DFT results

InGaZnO₄ (R3m) doped with antimony to 7.7×10²⁰ atoms/cm³ (6.25% of the gallium sites), Ga and Zn in separate layers, periodic neutral dopants, undoped r2SCAN lattice, site symmetry 3m, no SOC by LAK on r²SCAN geometries (remark: not checked against measurements; another form is close in energy, and other methods may prefer it) -> calculated mean energy of the Sb s in-gap level relative to the valence band maximum 1.73 eV, calculated Sb-s impurity band bottom relative to EV 1.64 eV, calculated Sb s gap-band top above the valence-band top 1.78 eV, electron filling of the in-gap Sb s impurity band 100 %, antimony share of the antimony s level in the band gap 31 %